Calculated properties

BaAl2(P2O7)2 (P-1, no. 2); r2SCAN; Raman shift of the strongest line: 1131 cm-1; area percentage of the strongest Raman peak: 14; Raman scattering efficiency of the most intense mode: 16 ×10⁻⁹ per cm per sr; Raman efficiency summed over all modes: 120 ×10⁻⁹ per cm per sr; directionally averaged high-frequency permittivity: 2.53